DFT results

| compound | symmetry | case | method | remark | result |
|---|---|---|---|---|---|
| F1 Na1 O4 P1 Y1 | C2/m, No. 12 | Cr(Y), at the chemical potential limit most favorable to the defect | r2SCAN with HSE06 band edges | further charges may be stable | E_form at the VBM (q = +3) 1.96 eV; E_form at the VBM (q = +2) 1.51 eV; E_form at the VBM (q = +1) 1.10 eV; E_form at the VBM (q = 0) 2.25 eV; E_form at the VBM (q = -1) 6.22 eV; E_form at the VBM (q = -2) 12.99 eV |
| O1 Te1 Zr1 | P4/nmm, No. 129 | Al(Zr) | r2SCAN+rVV10 with HSE06 band edges | - | charge-state transition level (+/−) referenced to the VBM 0.29 eV; charge-state transition level (+/−) under the CBM 1.00 eV |